We ran DFT (PBEsol) on Co11PbSi4 [Pm-3m] (remark: doubtful: the cell and its end members may not have kept one structure) and found that its alloy formation enthalpy from the Pm-3m parent compounds Co11Si5 and Co11Pb5 is 107.1 meV atom⁻¹.